Calculations on an O vacancy (charge 0; 1.9 Å into the amorphous Al2O3 from the interface; nearest its centre are Al at 1.5 Å, Al at 1.8 Å and O at 2.2 Å) in a stack of a-Al2O3 on bixbyite-type In2O3(001) with PBEsol on HSE06 geometries (remark: atoms' shifts narrowly missed their lab check; one small model of the interface) yield a defect-induced chemical shift of the oxygen 1s binding energy (initial state, one atom, higher-valued of 2 environments at 2.8 Å from the defect centre) of 0.26 eV, a defect-induced O 1s BE shift in the initial-state approximation (one atom, 2.9 Å from the defect center) of 0.51 eV, a defect-induced O 1s BE shift in the initial-state approximation (one atom, 3.0 Å from the defect center) of -0.03 eV, a defect-induced Al 2p BE shift in the initial-state approximation (one atom, 3.2 Å from the defect center) of 0.05 eV, a defect-induced O 1s BE shift in the initial-state approximation (one atom, 3.2 Å from the defect center) of -0.34 eV and a defect-induced Al 2p BE shift in the initial-state approximation (one atom, 3.3 Å from the defect center) of 0.28 eV.
With transition-state theory on rev-vdW-DF2//r2SCAN+rVV10, we obtain for the reaction O-SnMe3* + H2O → O-SnMe2(OH)* + CH4 (co-reactant's ligand exchange; following O-H* + SnMe4 → O-SnMe3* + CH4; the grafted Sn is bonded to one O of the surface) on hydroxylated β-Ga2O3(010), with 5.8 terminal OH and 5.8 bridging OH per nm² (1.37 nm² cell) (remark: r2SCAN+rVV10 missed its lab check on barriers) a log10 of the gas-surface reaction rate in s⁻¹ per free site at a reactant gas pressure of 1 Torr and 100 °C of -5.9, a log10 of the gas-surface reaction rate in s⁻¹ per free site at a reactant gas pressure of 1 Torr and 200 °C of -4.5, a log10 of the gas-surface reaction rate in s⁻¹ per free site at a reactant gas pressure of 1 Torr and 300 °C of -3.6, a log10 of the gas-surface reaction rate in s⁻¹ per free site at a reactant gas pressure of 1 Torr and 400 °C of -2.9, a log10 of the surface reaction rate constant in s⁻¹, starting from the adsorbed state, at 100 °C of -4.4 and a log10 of the surface reaction rate constant in s⁻¹, starting from the adsorbed state, at 200 °C of -0.9.
Calculations on Mg on Si's site in GeSi3 [P-4m2] (an ordered alloy, on the 2g site with 2 Si + 2 Ge neighbours at a mean 2.38 Å, with the pure elements as reservoirs) with HSE (remark: not checked against measurements) yield a formation energy (EF = Eg/2) of 2.43 eV, a lowest-formation-energy charge state at midgap of -1 e, an E_f(q = -1, EF = E_VBM) of 2.89 eV and an E_f(q = -2, EF = E_VBM) of 3.55 eV.
With r2SCAN+rVV10, we obtain for the reaction Si-N + HCl → Si-Cl + H-N of one molecule with one Si-N bond in Si2N2O in the amorphous state (at one 1.87 Å bond picked for a low product, with the attacked Si bonded to 1 O and 3 N, and the leaving N to 3 Si at angles of 89° and 153° to the bond, at the transition state) (remark: a learned potential made the glass) a Bader charge on the attacked Si atom of 3.04 e, a Bader charge q(N) of the leaving atom of -2.14 e, a Bader charge q of the Cl from the incoming molecule of -0.52 e and a partial charge (Bader) on the transferred H of 0.38 e.
With one-shot HSE06 on r2SCAN+rVV10 orbitals and geometries, we obtain for the 5-cation-layer CeO2(111) slab (fluorite, Fm-3m) in vacuum (-2% in-plane biaxial strain, unpassivated) (remark: not checked against measurements) a surface energy (mean of both faces, relative to the equally strained crystal) of 0.7 J m-2, an energy relative to the bulk cubic (fluorite, Fm-3m) phase without strain of 216.1 meV per cation and an energy of the equally strained crystal that it was cut from relative to the bulk cubic (fluorite, Fm-3m) phase without strain of 7.3 meV per cation.
Calculations on the reaction Si-N + HCl → Si-Cl + H-N of one molecule with one Si-N bond in Si52N56H16 supercell representing Si-rich amorphous SiN:H with 13 at% H (one site selected as typical, initial bond length 1.75 Å, attacked Si linked to 1 H and 3 N, leaving-group N to 3 Si at 108° and 133° to the bond being broken) with r2SCAN on r2SCAN+rVV10 geometries (remark: barely checked against measurements; the glass is a bond-switching model; probably about 0.2 eV too low, to judge by coupled cluster on molecules; the highest of 2 saddles) yield an energy of the activated complex relative to the free gas and the bare glass of 2.21 eV and an ETS − E(lowest state of the molecule beside the bond) of 0.69 eV.
Calculations on a C atom (bonded to 3 H and C) of intact adsorbed HNEtMe on adsorbate-free Ir(111) (surface coverage 0.98 nm⁻²) with RPBE ΔSCF on r2SCAN+rVV10 geometries (remark: its lab check passed, but had no case like this) yield a BE(C 1s) relative to the Fermi edge with single-line experimental calibration of 284.49 eV.
Calculations on the reaction Ni(CH2CHCH2)(Cp)* → Ni(cyclo[CCHCHCHCH])(CH2CHCH2)* + H* on Ni-terminated δ-Ni2Si(100) (axes b < a < c) precovered with 5.7 CH3 per nm² (surface cell area 1.05 nm²) with harmonic transition-state theory on r2SCAN+rVV10//rev-vdW-DF2 (remark: the same calculation in rev-vdW-DF2 missed its lab check on clean surfaces' barriers; the layer rearranges into a higher form than its reference, and a lower one may exist; the barrier may be too low, as DFT didn't follow the whole path; may be too fast, as any rise to the separated fragments isn't counted) yield a log10 of the forward rate constant in s⁻¹ at 200 °C of 7.5, a log10 of the forward rate constant in s⁻¹ at 300 °C of 8.4 and a log10 of the forward rate constant in s⁻¹ at 400 °C of 9.0.